Calculated properties

Calculations on CH2C(O)CHC(CH2)O* on CO-precovered Ru(0001), 3.9 CO nm⁻² (supercell area of 1.02 nm²) with rev-vdW-DF2 yield a shortest C–Ru bond length between adsorbate and surface of 2.16 angstrom, a shortest O–Ru bond length between adsorbate and surface of 2.04 angstrom, a maximum C-C bond length within the adsorbate of 1.47 angstrom and a length of the C–O bond in the adsorbed state of 1.32 angstrom.